formula, space group, case, theory, result
AgYO2, R-3m, -, "HSE06 with spin-orbit coupling where it matters, over all directions", mean electron effective mass 0.64 m_e
ZrHf3C3N, Pm-3m, -, DFT (r2SCAN), shear modulus 201 GPa; Young's modulus 476 GPa
Pd9Au2Hg2InSb2, Cmmm, (010) surface, the study of adsorption in BEEF-vdW (on RPBE's structures), spread of the adsorption energy of O over BEEF-vdW's ensemble 0.19 eV; spread of the adsorption energy of OOH over BEEF-vdW's ensemble 0.28 eV; spread of the adsorption energy of O less that of OOH over BEEF-vdW's ensemble 0.14 eV
PdBaO2, Cmcm, (110) face, DFT (r2SCAN), surface energy 0.51 J/m2